Calculated properties

According to HSE06 on r2SCAN geometries, the perfect screw dislocation in BN [F-43m] (Burgers vector 1/2⟨110⟩, line along ⟨110⟩, lowest core structure found, dipole array with cores 13 Å apart) (remark: not checked against measurements) has a line energy (core and elastic parts) of 2.691 eV/Å.